{"compound": "RbLiPb2Cl6", "space_group": "P4/mmm", "method": "RPBE", "ΔH_f [eV atom⁻¹]": -1.3}
{"compound": "Cr2KMn6O16", "space_group": "P-1", "method": "PBE+U", "ΔH_f [eV atom⁻¹]": -2.0}
{"compound": "ordered Hf0.5Ti0.5S2", "space_group": "P21/m", "method": "MACE-MPA-0 (machine-learned potential)", "ΔH_f [eV atom⁻¹]": -1.3}
{"compound": "MnVZr", "space_group": "Imma", "method": "SevenNet-0 (machine-learned potential)", "ΔH_f [eV atom⁻¹]": -0.2}
{"compound": "B2FePt3", "space_group": "Fmm2", "method": "LDA", "remark": "doubtful: it includes the strain energy of another functional's geometry", "ΔH_f [eV atom⁻¹]": 0.0}
{"compound": "GaAl2BBi4", "space_group": "P3m1", "method": "PBE", "ΔH_f [eV atom⁻¹]": 0.3}
{"compound": "MoSe5Zr", "space_group": "I4mm", "method": "SCAN", "remark": "doubtful: it includes the strain energy of another functional's geometry", "ΔH_f [eV atom⁻¹]": -0.3}
{"compound": "ordered Zr0.6Ti0.4O2", "space_group": "I4/mmm", "method": "WC", "remark": "doubtful: it includes the strain energy of another functional's geometry", "ΔH_f [eV atom⁻¹]": -3.3}
{"compound": "AgAuCl6Tc", "space_group": "R3", "method": "PET-OMat-S (machine-learned potential)", "remark": "doubtful: it includes the strain energy of another functional's geometry", "ΔH_f [eV atom⁻¹]": -0.7}
{"compound": "MoS3Se3Sn2", "space_group": "P3m1", "method": "rev-vdW-DF2", "ΔH_f [eV atom⁻¹]": -0.4}
{"compound": "ordered Si1.5Ge0.5C", "space_group": "I-4m2", "method": "revTPSS", "remark": "doubtful: it includes the strain energy of another functional's geometry", "ΔH_f [eV atom⁻¹]": 0.1}
{"compound": "ZrSSe", "space_group": "P3m1", "method": "LDA", "ΔH_f [eV atom⁻¹]": -1.6}
{"compound": "TaMoS4", "space_group": "P-3m1", "method": "LDA", "remark": "doubtful: it includes the strain energy of another functional's geometry", "ΔH_f [eV atom⁻¹]": -1.1}
{"compound": "rhombohedral BiFeO3", "space_group": "R3c", "method": "revPBE", "remark": "not the ground state; doubtful", "ΔH_f [eV atom⁻¹]": -1.1}
{"compound": "Ir4SiGe3", "space_group": "Cm", "method": "PBE+rVV10L", "remark": "doubtful: it includes the strain energy of another functional's geometry", "ΔH_f [eV atom⁻¹]": -0.3}
{"compound": "TiMoIr3Co3", "space_group": "P-4m2", "method": "PBEsol", "ΔH_f [eV atom⁻¹]": -0.4}
{"compound": "SbNbS4", "space_group": "P-6m2", "method": "PBE", "remark": "doubtful: it includes the strain energy of another functional's geometry", "ΔH_f [eV atom⁻¹]": -0.4}
{"compound": "PdSnSe", "space_group": "P213", "method": "PBE", "ΔH_f [eV atom⁻¹]": -0.5}
{"compound": "TaWS2Se2", "space_group": "P3m1", "method": "PBE+D3(BJ)", "ΔH_f [eV atom⁻¹]": -0.9}
{"compound": "Pt2Sn3", "space_group": "P63/mmc", "method": "PBEsol", "ΔH_f [eV atom⁻¹]": -0.5}
{"compound": "C2SiTi", "space_group": "P63mc", "method": "MACE-MPA-0 (machine-learned potential)", "ΔH_f [eV atom⁻¹]": -0.1}
{"compound": "Ga2Zr", "space_group": "Fddd", "method": "LDA", "remark": "doubtful: it includes the strain energy of another functional's geometry", "ΔH_f [eV atom⁻¹]": -0.4}
{"compound": "GaAl3N2As2", "space_group": "R3m", "method": "PBE+D3", "ΔH_f [eV atom⁻¹]": -0.4}
{"compound": "CdMnTi2O6", "space_group": "R-3", "system": "R-3 order with 100% unlike pairs", "method": "PBE", "ΔH_f [eV atom⁻¹]": -2.3}
{"compound": "ScAlN2", "space_group": "Pna21", "method": "PBEsol", "ΔH_f [eV atom⁻¹]": -1.6}
{"compound": "Se5TeZn6", "space_group": "R3", "method": "PW91", "remark": "doubtful: it includes the strain energy of another functional's geometry", "ΔH_f [eV atom⁻¹]": -0.6}
{"compound": "Cu3Ni3Sn2", "space_group": "Pmm2", "method": "optB88-vdW", "ΔH_f [eV atom⁻¹]": 0.0}
{"compound": "AuCuSn2", "space_group": "P-3m1", "method": "PBEsol+D3(BJ)", "remark": "doubtful: it includes the strain energy of another functional's geometry", "ΔH_f [eV atom⁻¹]": -0.1}
{"compound": "CrN3NbV", "space_group": "P-62c", "method": "PBEsol", "remark": "doubtful: it includes the strain energy of another functional's geometry", "ΔH_f [eV atom⁻¹]": -1.0}
{"compound": "AgAl4CoNi2", "space_group": "P4/mmm", "method": "revTPSS", "remark": "doubtful: it includes the strain energy of another functional's geometry", "ΔH_f [eV atom⁻¹]": -0.4}
{"compound": "ordered Ga0.5Al0.5Sb0.25P0.25As0.5", "space_group": "Ama2", "method": "LDA", "remark": "doubtful: it includes the strain energy of another functional's geometry", "ΔH_f [eV atom⁻¹]": -0.3}
{"compound": "B2CeIr3", "space_group": "P6/mmm", "method": "PBE", "remark": "doubtful: it includes the strain energy of another functional's geometry", "ΔH_f [eV atom⁻¹]": -0.6}